Computed values

[AM05] NbTiCN (R3m, no. 160): volume = 10.3 Å³/atom